crystal, symmetry, method, atomic volume [Å^3/atom]
Rb6ScS4, #186, r²SCAN+rVV10, 34.7
LiLa4CoO8, #65, r²SCAN+U, 13.0